Simulation summary

UIrSi2 (Immm) was studied in MS1, where its computed band gap equals 0.00 eV.